First-principles data

Crystal, Case, Functional, Remark, Change in specific resistance relative to the clean grain boundary [fΩ m²], Specific resistance [fΩ m²], Average electron reflection coefficient [%], Specific Landauer conductance (per unit area) [×10¹⁵ S/m²]
Si at the Σ9 (114)[1-10] symmetric tilt boundary in body-centred cubic W, "substituting for W, 2.35 solute atoms per nm²", r²SCAN + Landauer transport, this method missed its lab check on pure metals' clean boundaries; may not be converged; the boundary changed form in its last relaxation, 0.1, 1.42, 55.3, 0.3892